Calculated properties

Crystal, System, Functional, Remark, Result
Cu_6/InP(110) (clean surface), energetically preferred flat adsorption geometry, r2SCAN+rVV10, may include a change of the surface itself; an atom lies within the surface; the flat form isn't level, "Bader charge transfer from the cluster to the support (positive when the cluster loses electrons) 1.06 e; metal–support adhesion energy of the whole cluster, with the free cluster held in its adsorbed shape (positive if bound) 12.73 eV"
a 3-atom Ti cluster on bare β-Si3N4(0001), "lowest form found, including any reaction with the surface", r2SCAN+rVV10, "may include a change of the surface itself; it reacts with the surface, and a lower structure may well be missing; the surface is metastable, as it has a lower form", "Bader charge transfer from the cluster to the support (positive when the cluster loses electrons) 5.85 e; Hirshfeld net spin population N↑ − N↓ of the cluster 0.0 μ_B; metal–support adhesion energy of the whole cluster, with the free cluster held in its adsorbed shape (positive if bound) 18.01 eV"